Calculated properties

* BiSbTe3 in P2/m, palladium at an interstitial site, alloy with an ordered atomic arrangement: DD-RSH-CAM closest palladium–tellurium distance, charge state 0 2.67 Å